First-principles data

Compound  Symmetry  System  Theory  Remark  Result
Ba2Sb2S5  Pca21  -  r²SCAN+rVV10  -  density ρ 4.38 g/cm³; energy relative to competing phases 30 meV atom⁻¹; cohesive energy (E$_{coh}$) 4.15 eV/atom
intermetallic LaFeAl$_4$  Pmma, #51  -  r²SCAN  -  maximum local magnetic moment 1.60 Bohr magnetons; magnetic polarization J 0.00 T; abs(P(E$_F$)) 0.00 %; min(E$_{non}$-FM) − E$_{FM}$ -65 meV per magnetic atom
lithium calcium tin oxide Li$_2$CaSnO$_4$  I$\bar{4}$2m, #121  -  HSE  -  computed band gap 4.54 eV
strontium cadmium beryllium oxide SrCd$_{15}$Be$_8$O$_{24}$  P1, #1  -  r²SCANh  -  computed band gap 2.08 eV
intermetallic Ta$_6$V$_7$  R$\bar{3}$m, #166  B$_{i}$ defect  r²SCAN  -  single-atom boron binding energy in the host -0.03 eV; ΔV on adding one B atom 8.8 Å³; total magnetic moment of the cell with one extra B atom relative to the pristine cell 0.00 Bohr magnetons
Ge$_3$TeSe$_2$  P$\bar{3}$m1, #164  -  HSE  -  computed band gap 0.00 eV
Cs$_2$TiO(P$_2$O$_7$)  Pnma, #62  -  r²SCAN  -  heat of formation -2.67 eV/atom
titanite-type CaAlSiO$_4$F  -  -  HSE  -  computed direct gap E$_g$^dir 7.27 eV
sodium zirconium oxide Na$_2$ZrO$_3$  C2/m, #12  -  r²SCAN  -  magnetic moment per atom 0.00 μB per atom
HoTiTaO6  P21/c  -  r²SCAN  4f levels left out  computed band gap 3.91 eV
calcium platinum germanide Ca$_2$Pt$_2$Ge  C2/c, #15  -  r²SCAN  -  magnetic moment per atom 0.00 μB per atom
Sr5Ge3  I4/mcm  -  r²SCAN+rVV10  -  heat of formation -0.68 eV/atom
CrP$_3$O$_9$  P2$_1$/c, #14  -  r²SCAN+U  -  B$_0$ 55 GPa
Sn2Ge2O7  P-1  -  r²SCAN  -  computed band gap 2.38 eV
lanthanum gallium oxide La$_3$GaO$_6$  Cmc2$_1$, #36  H$_{i}$ defect  r²SCAN+rVV10  -  single-atom hydrogen binding energy in the host -1.82 eV; ΔV on adding one H atom 5.1 Å³; total magnetic moment of the cell with one extra H atom relative to the pristine cell 1 Bohr magnetons
TiAs$_2$O$_7$  C2/c, #15  V$_{O}$ (q = 0) defect  r²SCAN  -  net magnetic moment of the vacancy supercell relative to the pristine supercell 0.00 Bohr magnetons
Cu$_3$AsTe$_4$  I$\bar{4}$2m, #121  -  GGA-PBEsol  -  magnetic moment per atom 0.00 μB per atom
double perovskite Y2NiRuO6  -  -  r²SCAN  -  magnetic moment per atom 0.00 μB per atom
SmGaTe2  P21/m  -  HSE06+D3  4f levels left out  computed direct gap E$_g$^dir 1.23 eV; bandgap calculated with spin–orbit coupling (SOC) 1.08 eV
intermetallic W$_3$Cr(311) slab  Fm$\bar{3}$m, #225  -  r²SCAN  -  specific surface energy 3.63 J/m²
CsPt  P63/mmc  -  r²SCAN  -  magnetic moment per atom 0.09 μB per atom
Pr$_2$C$_2$I  C2/c, #15  -  r²SCAN+rVV10  -  heat of formation -0.84 eV/atom
intermetallic Pd$_4$Cu$_3$(010) slab  C2/m, #12  -  r²SCAN  -  specific surface energy 1.62 J/m²
Bi3AsTe6  R3m  -  r²SCAN+D4  -  density ρ 7.26 g/cm³; energy relative to competing phases 23 meV atom⁻¹
orthorhombic Sr$_2$Ge  Pnma, #62  -  r²SCAN+rVV10  -  heat of formation -0.67 eV/atom
strontium samarium iron sulfide SrSm$_2$FeS$_5$  I4/mcm, #140  -  r²SCAN  -  heat of formation -1.95 eV/atom
Hf5ZrN6  C2/m  (10-1) surface  r²SCAN  -  specific surface energy 1.63 J/m²
ordered PbZr$_{0.5}$Ti$_{0.5}$O$_3$  P4mm, #99  -  r²SCAN+rVV10  -  magnetic moment per atom 0.00 μB per atom
TbGaI  P-3m1  -  r²SCAN+D4  -  density ρ 6.79 g/cm³; energy relative to competing phases -65 meV atom⁻¹; D(E$_F$) 0.20 per eV per atom
zirconium niobium carbide Zr$_3$NbC$_4$  C2/m, #12  -  GGA-PBEsol  -  density ρ 7.03 g/cm³; energy relative to competing phases -1 meV atom⁻¹; D(E$_F$) 0.24 per eV per atom
vanadium ruthenium silicide V$_3$Ru$_4$Si  R$\bar{3}$m, #166  (0001) surface  r²SCAN  -  work function φ 4.94 eV
Ag$_{18}$ZnN$_6$Se$_5$O$_{18}$  P1, #1  -  r²SCAN  -  V/N 14.6 A^3/atom